Simulation summary

When hafnium-site tantalum neighboring hafnium-site yttrium (Ta$_\text{Hf}$–Y$_\text{Hf}$) in baddeleyite-type HfO$_2$ (charge +1, spin 1/2, about C1 symmetry, nucleus: O with 3 Hf at 2.06 to 2.17 Å, 2.6 Å from the atom with the most spin) is calculated with r2SCAN on HSE06 geometries (remark: in a test radical the isotropic part was over 25% off the all-electron value), the Fermi contact hyperfine coupling a$_{iso}$ of ¹⁷O is -22.6 MHz and the axial component of the ¹⁷O hyperfine tensor, (A∥ − A$_{iso}$)/2 is -20.6 MHz.
We ran PBEsol on HSE06 geometries on oxygen-site chlorine neighboring zirconium-site yttrium (Cl$_\text{O}$–Y$_\text{Zr}$) in monoclinic ZrO$_2$ (charge -1, spin 1/2, on the O site with 3 Zr at a mean 2.09 Å, about C1 symmetry, nucleus: O with 4 Zr at 2.12 to 2.34 Å, 2.12 Å from the atom with the most spin) and found that its Fermi contact hyperfine coupling a$_{iso}$ of ¹⁷O is 2.63 MHz, its axial component of the ¹⁷O hyperfine tensor, (A∥ − A$_{iso}$)/2 is -5.45 MHz, its ¹⁷O quadrupolar coupling constant C$_Q$ is 0.02 MHz and its site spin magnetisation (Voronoi-cell integration) is 0.064 electrons.
We ran DD-PBE0 on HSE06 geometries on Be on Ga's site next to Cl on O's site in β-Ga2O3 (C2/m) (charge +1, spin 1/2, on the Ga site with 4 O at a mean 1.84 Å and the O site with 3 Ga at a mean 1.91 Å, about C1 symmetry, nucleus: O with 3 Ga at 1.88 to 2.03 Å, 2.31 Å from the atom with the most spin) and found that its Fermi contact hyperfine coupling a$_{iso}$ of ¹⁷O is -68.3 MHz, its axial component of the ¹⁷O hyperfine tensor, (A∥ − A$_{iso}$)/2 is -53.1 MHz, its ¹⁷O quadrupolar coupling constant C$_Q$ is -1.06 MHz and its site spin magnetisation (Voronoi-cell integration) is 0.317 electrons.
We ran DFT-HSE06 on aluminum-site yttrium neighboring aluminum-site yttrium (Y$_\text{Al}$–Y$_\text{Al}$) in alpha-Al$_2$O$_3$ (R$\bar{3}$c, #167) (charge -1, spin 1/2, about C1 symmetry, nucleus: O with 4 Al at 1.91 to 2.06 Å, 3.05 Å from the atom with the most spin) and found that its Fermi contact hyperfine coupling a$_{iso}$ of ¹⁷O is -22.2 MHz, its axial component of the ¹⁷O hyperfine tensor, (A∥ − A$_{iso}$)/2 is -0.75 MHz, its ¹⁷O quadrupolar coupling constant C$_Q$ is 1.50 MHz, its quadrupole asymmetry parameter is 0.70, its site spin magnetisation (Voronoi-cell integration) is 0.019 electrons and its local s-channel spin population (PAW-sphere projection) is 0.002 electrons.
When silicon-site aluminum neighboring the sodium interstitial (Al$_\text{Si}$–Na$_\text{i}$) in alpha-quartz SiO$_2$ (P3$_2$21, #154) (charge -1, spin 1/2, about C1 symmetry, nucleus: O with 2 Si at 1.59 to 1.71 Å, 1.71 Å from the atom with the most spin) is calculated with DFT-HSE06 (remark: this charge is never the stable one), the Fermi contact hyperfine coupling a$_{iso}$ of ¹⁷O is -147 MHz, the axial component of the ¹⁷O hyperfine tensor, (A∥ − A$_{iso}$)/2 is -14.8 MHz, the ¹⁷O quadrupolar coupling constant C$_Q$ is -4.32 MHz, the quadrupole asymmetry parameter is 0.71, the site spin magnetisation (Voronoi-cell integration) is 0.116 electrons and the local s-channel spin population (PAW-sphere projection) is 0.016 electrons.